First-principles data

| Formula | Case | Functional | Remark | Activation barrier from reactants adsorbed at infinite separation [eV] |
|---|---|---|---|---|
| reaction Rh(acac)(cod)* + O* → Rh(acac)* + cyclo[CH(O)CH2CH2CHCHCH2CH2CH]* on Rh(211) | acac: acetylacetonate, cod: 1,5-cyclooctadiene | rev-vdW-DF2 | this method missed its lab check; the barrier may be far too high, as the path may not begin at the reactant's lowest pose; only an estimate, as no saddle converged | 1.97 |
| aluminum-assisted abstraction IrCl(CO)3* + Al* → Ir(CO)3* + AlCl* on Ir(111) precovered with 11.6 Al per nm² | in-plane cell area 1.03 nm² | RPBE//rev-vdW-DF2 | the surface itself rearranges; an adsorbed state may be short-lived; it may split as it lands; the layer rearranges into a higher form than its reference, and a lower one may exist; the barrier may be too high, as the path starts above the reactants' lowest state; the search may have missed a lower arrangement of the layer; the path may rise further; only an estimate, as no saddle converged | 1.05 |
| reaction Ru(EtCp)(dmpd)* + O* → Ru(EtCp)* + CH3C(CH2)CHC(CH3)CH2O* on Ru(10-11) | dmpd: 2,4-dimethylpentadienyl | rev-vdW-DF2 | this method missed its lab check; only an estimate, as no saddle converged | 0.60 |
| the reaction NH3* + I* → NH2* + HI* on Mo/Si-terminated tetragonal MoSi2(110) | - | rev-vdW-DF2 | this method missed its lab check | 1.69 |
| Si3H8* + Cl* → SiH3SiH2SiH2* + HCl* at the Si-terminated (10-12) facet of TaSi2 with 7.9 Cl per nm² already preadsorbed | in-plane cell area 1.53 nm² | optB88-vdW//rev-vdW-DF2 | the same calculation in rev-vdW-DF2 missed its lab check on clean surfaces' barriers; the surface itself rearranges; the layer rearranges into a lower form than its reference; an adsorbed state may be short-lived; it may split as it lands; the layer has a lower arrangement that the search missed; the barrier may be too high, as the path starts above the reactants' lowest state; the layer rearranges into a higher form than its reference, and a lower one may exist; may include a further rebuilding of the surface | 2.33 |
| reaction H2O* + O* → 2 OH* on Al/Rh-terminated RhAl(110) precovered with 6.9 Al(CH3) per nm² | in-plane cell area 1.01 nm² | rev-vdW-DF2 | this method missed its lab check on clean surfaces' barriers; an adsorbed state may be short-lived; the surface itself rearranges; the layer rearranges into a higher form than its reference, and a lower one may exist | 0.63 |
| the reaction Sc(Me-amd)3* + H* → Sc(Me-amd)2* + HMe-amd* on Sc/Si-terminated ScSi(010) (axes c < a < b) | HMe-amd: N,N'-dimethylacetamidine, Me-amd: N,N'-dimethylacetamidinate | RPBE//rev-vdW-DF2 | the saddle is only one stage's, and another may be higher; DFT didn't follow the whole path | 1.62 |
| the reaction H2O* + O* → 2 OH* on Si/Ti-terminated C54-TiSi2(131) (axes a < b < c) | - | r²SCAN+rVV10//rev-vdW-DF2 | the same calculation in rev-vdW-DF2 missed its lab check | 0.50 |
| conversion of RuCl2(CO)3* + Al* to RuCl(CO)3* + AlCl* over RuAl(110) with a mixed Al–Ru termination | - | r²SCAN+rVV10//rev-vdW-DF2 | the same calculation in rev-vdW-DF2 missed its lab check; the slab's lower magnetic state isn't used | 0.59 |
| reaction Ni(CH2CHCH2)2* + H* → Ni(CH2CHCH2)* + CH3CHCH2* on Ni-terminated δ-Ni2Si(100) (axes b < a < c) precovered with 7.6 H per nm² | in-plane cell area 1.05 nm² | rev-vdW-DF2 | this method missed its lab check on clean surfaces' barriers; the layer rearranges into a higher form than its reference, and a lower one may exist | 0.61 |
| reaction Mo(N(CH3)2)3(NH2)* + H* → Mo(N(CH3)2)2(NH2)* + HN(CH3)2* on Mo/N-terminated β-Mo2N(001) | - | r²SCAN+rVV10//rev-vdW-DF2 | the same calculation in rev-vdW-DF2 missed its lab check; may include the slab's own magnetism; the saddle is only one stage's, and another may be higher; DFT didn't follow the whole path | 1.64 |
| elementary step SiF* + H* → HF* + Si* on CoSi2(110) with mixed Co/Si termination | - | rev-vdW-DF2 | this method missed its lab check | 2.30 |